Simulation summary

AlH(CH3)2F adsorbed on the Al/Ir termination of IrAl(110) / rev-vdW-DF2 (remark: a bond is so stretched that an adsorbate may be little more than its pieces; some starts fell apart, so it may be short-lived) / shortest bond from adsorbate Al to surface Ir: 2.55 Å / shortest bond from adsorbate Al to surface Al: 2.79 Å / shortest bond from adsorbate C to surface Ir: 2.25 Å / shortest bond from adsorbate F to surface Al: 1.91 Å / shortest bond from adsorbate H to surface Ir: 1.64 Å / longest Al-C bond length within the adsorbate: 2.33 Å